formula; space group; case; method; remark; result; measured
amorphous indium-gallium oxide (1:5 In:Ga); -; Ga atom (bonded to 4 O at 1.77 to 1.87 Å), defect-free, quenched sample 6; LAK on r²SCAN geometries; "such values missed their lab check; a learned potential made the glass"; quadrupole coupling C_Q of ⁷¹Ga -14.8 MHz; -
MoC (molybdenum monocarbide); P-6m2; vacancy-mediated rhodium diffusion, on Mo's site, paired with a vacancy of Mo; RPBE on r²SCAN geometries; "not checked against measurements; activation energies built on it missed their lab check"; "migration barrier (within the (001) plane) 3.19 eV; upper bound on the migration barrier (in all three dimensions) 3.33 eV; top of the highest hop in which the guest moves (above the lowest guest-vacancy pair) 3.19 eV"; -
wurtzite gallium nitride; -; manganese-magnesium pair (Mn_Ga–Mg_Ga), charge +1, spin 1, about Cs symmetry, nucleus: Ga with 4 N at 1.93 to 2.05 Å, 3.19 Å from the atom with the most spin; DD-PBE0 on HSE06 geometries; -; "quadrupole coupling eQVzz/h of ⁶⁹Ga 28.1 MHz; net spin on the atom (in its Voronoi cell) 0.007 electrons"; -
hydroxylated α-Al2O3(0001), with 15.3 bridging OH per nm²; -; "band of the symmetric Si-Cl stretch of Cl bonded to Si (mixed with the motion of the slab's own bonds; skeletal bend at Al bonded to six O; one mode per cell) at the reacting site after the step O-H* + Si(nPr)Cl3 → O-Si(nPr)Cl2* + HCl, 1.4 nm² cell"; GGA-PBEsol; the product may have lower forms; mean length of the stretching bonds 2.111 Å; -
Mo–O bond cleavage in MoO2(OH)-OMoO2OH (MoO3 cluster model) by acetic acid in aqueous solution; -; 3 further explicit waters, etchant at 1 mol/L, a second alternative to the lowest path found, a path on which the metal first binds the new group; PBE0-D3(BJ)/SMD//B3LYP-D4; "this method missed its lab check; the metal has fewer neighbors than in many solids, so may react far more easily than its film; the metal may hold too few waters; ωB97M-V's barriers on metals are below measured ones; forms with a further bridge, which can be much lower, were left out"; Gibbs energy barrier at 25 °C (largest rise from the reactants or any minimum reached first) 46.4 kJ/mol; -
Si(110) with a monolayer of H (one on each outermost Si atom); -; etch step (*Si)(*SiH)2Si• + CF4(g) → (*Si)(*SiH)2SiF + CF3(g) (the dangling bond taking F from CF4), 1.25 nm² cell; r²SCAN+rVV10; -; "zero-point correction to the activation barrier (from the adsorbed state) -0.07 eV; zero-point correction to the transition-state energy (relative to the separated reactants) -0.06 eV; zero-point correction to the adsorption energy before reaction 0 eV; zero-point correction to the reaction energy (from the separated reactants to the separated products) -0.06 eV"; -
Y-for-Nb substitution in amorphous NbN; -; mean over sites; PBEsol on r²SCAN geometries; "not checked against measurements; a learned potential made the glass"; substitution energy (against bulk Y and bulk Nb) -0.52 eV; -
amorphous indium-gallium oxide (3:1 In:Ga); -; "O atom (neighbours Ga at 1.93 Å (which has 4 O), In at 2.20 Å (5 O), In at 2.37 Å (5 O), In at 2.42 Å (6 O); 3.18 Å from the defect) at an O vacancy (charge 0; the missing O was bonded to 2 In and 2 Ga; nearest metals Ga at 1.7 Å, In at 2.3 Å, Ga at 2.4 Å, In at 2.5 Å and Ga at 3.5 Å), 1 eV broadening, energy scale calibrated to ZnO's measured peak"; r²SCAN with a full core hole; "not checked against measurements; a learned potential made the glass; the structure isn't a minimum in HSE06; it may ionize in a larger cell"; "peak cross-section of the O K-edge absorption (1st of 2 peaks) 1.55 Mb; peak cross-section of the O K-edge absorption (2nd of 2 peaks) 0.70 Mb"; -
SiO2 on (001) silicon (model 3); -; "Si atom (bonded to 4 Si at 2.39 to 2.56 Å; 1.9 Å from the defect's centre; 3.5 Å into the Si from the interface) at a Si vacancy with added H (charge +1; 3.1 Å into the Si from the interface) in a stack"; HSE06 ΔSCF; "atoms' shifts narrowly missed their lab check; one small model of the interface; atoms move off their sites; the frozen core made Si's shifts 12% too large in test molecules"; core-level Si 2p binding-energy shift (relative to the mean line inside the Si without the defect) 0.49 eV; -
baddeleyite (zirconia); -; vacancy-silicon pair (Vac_O–Si_Zr), charge -1, spin 1/2, on the O site with 3 Zr at a mean 2.09 Å, about C1 symmetry, nucleus: O with 3 Zr at 2.06 to 2.15 Å, 2.95 Å from the atom with the most spin; r²SCAN on HSE06 geometries; -; "quadrupole coupling eQVzz/h of ¹⁷O -0.95 MHz; net spin on the atom (in its Voronoi cell) 0.019 electrons"; -
subsurface interstitial H under the Al(111) surface; -; 2.0 H atoms/nm², most stable site 2.15 to 4.3 Å deep; RPBE on rescaled rev-vdW-DF2 geometries; -; absorption energy (H taken from gaseous ½ H2, negative if exothermic) 0.76 eV; -
HCOOH* dissociation to COOH* + H* on CH2CHCH2/Ru(0001) with 2.9 CH2CHCH2 species/nm²; -; 1.02 nm² cell; harmonic transition-state theory on optB88-vdW//rev-vdW-DF2; "the same calculation in rev-vdW-DF2 missed its lab check on clean surfaces' barriers; any barrier to entering the layer is left out"; log10 of the reaction probability per collision from the gas (300 °C, if the layer doesn't block it) -1.1; -
a-In–Ga–Zn–O with cation ratio In:Ga:Zn = 10:1:1; -; "O atom (bonded to 1 In and 2 Ga; 2.76 Å from the defect) at an O vacancy holding one H (charge +1; as H on metal; the missing O was bonded to 2 Ga and 1 Zn; nearest metals Ga at 1.8 Å, Zn at 1.9 Å, Ga at 2.8 Å, Ga at 3.2 Å and In at 3.5 Å)"; LAK on r²SCAN geometries; "such values missed their lab check; a learned potential made the glass"; quadrupole coupling C_Q of ¹⁷O 6.01 MHz; -
Ge(110) with a monolayer of H (one on each outermost Ge atom); -; etch step (*Ge)(*GeH)2GeH + H2(g) → (*GeH)2GeH2 + *GeH (H2 breaking the Ge-Ge back bond), 1.36 nm² cell; HSE06-D3(BJ)//r²SCAN+rVV10; not checked against measurements; "adsorption energy before reaction (negative if bound) -0.05 eV; reaction energy (from the separated reactants to the product) 0.62 eV"; -
a-In–Ga–Zn–O with cation ratio In:Ga:Zn = 2:3:1; -; "Zn atom (bonded to 5 O; 2.85 Å from the defect) at interstitial H (charge +1; as a hydroxyl; nearest metals Ga at 2.4 Å, Ga at 2.5 Å, Ga at 2.6 Å, In at 2.8 Å and Zn at 2.8 Å)"; r²SCAN; "such values missed their lab check; a learned potential made the glass; the sign means little, as η is near 1"; "quadrupole coupling C_Q of ⁶⁷Zn 12.3 MHz; field-gradient asymmetry η 0.97"; -
WO3 (tungsten trioxide); P2_1/c; titanium in an interstitial position; HSE; "a lower state may be missing; a less sure level; less sure for a partly filled d or f shell; the host's gap is unsure; this method missed its lab check"; transition level below conduction band (+4/+3) 0.23 eV; -
a-In–Ga–Zn–O with cation ratio In:Ga:Zn = 3:2:1; -; "O atom (bonded to 3 In and 1 Ga; 3.51 Å from the defect) at interstitial H (charge +1; as a hydroxyl; nearest metals Zn at 2.4 Å, Ga at 2.5 Å, Zn at 2.5 Å, In at 2.9 Å and In at 3.1 Å)"; LAK on r²SCAN geometries; "such values missed their lab check; a learned potential made the glass; the sign means little, as η is near 1"; quadrupole coupling C_Q of ¹⁷O -1.54 MHz; -
H2* → 2 H* over MeCp-covered Rh(111) at a MeCp density of 2.5 nm⁻²; -; 1.57 nm² cell; rev-vdW-DF2; "this method missed its lab check on clean surfaces' barriers; any barrier to entering the layer is left out; no saddle, as the path falls straight to the products"; energy of the proposed path's top relative to the gas-phase reactant -0.03 eV; -
bare ZrN(100); -; etch step CH3F(g) → CH3 (on 1 Zr) + F (on 1 Zr) (CH3F breaking its C-F bond), 1.36 nm² cell; rev-vdW-DF2//r²SCAN+rVV10; not checked against measurements; "adsorption energy before reaction (negative if bound) -0.45 eV; reaction energy (from the separated reactants to the product) -3.01 eV"; -
one O2 molecule on unsupported graphene with a divacancy whose 4 dangling-bond sites are occupied by N in place of C; -; at the transition state for passing through; r²SCAN+rVV10; "the gas bonds to the opening on its way, and may stay there; the molecule splits and forms again on the way; the molecule can also react with the sheet"; "widening of the opening (mean in-plane move of the nearest atoms away from the guest) -0.11 Å; largest displacement of an atom of the sheet 0.19 Å; deformation energy of the sheet 0.91 eV; net spin moment 2 μB"; -
Co (cobalt); Fm-3m; (354) face, unreconstructed, vicinal to (111); LDA on rescaled PBEsol geometries; not checked against measurements; surface energy 3.0 J/m2; Co (Fm-3m): mean surface energy 1.95 J/m² (solid at melting point)
unbroken Ge-O bond near the HfO2-on-Ge(001) interface; -; 0.0 Å into the Ge from interface 1, the upper (001) face of Ge against HfO2, total charge 0, reaction: Ge-O + H2 → Ge-H + H-O; HSE; "one path at one site in one model; the bonds that change differ from those named; an end point may not be fully relaxed; not checked against measurements"; energy of the transition state relative to the neutral site alone and H2 in the gas 1.90 eV; -
gas-phase abstraction MoH2(EtCp)2 + CH3 → MoH2(cyclo[C(CH2CH2)CHCHCHCH])(EtCp) + CH4; -; -; ωB97M-V//ωB97X-D3(BJ); this method missed its lab check on activation energies; activation enthalpy at 298 K (from separated reactants, doublet path) 56.2 kJ/mol; -
H-terminated (111) face of diamond; -; reaction Cl(g) + H* → HCl(g) (abstraction by a radical) at a surface C atom, 0.88 nm² cell; HSE06-D3(BJ)//r²SCAN+rVV10; "not checked against measurements; its electronic state is in doubt"; adsorption energy before reaction (negative if bound) -0.78 eV; -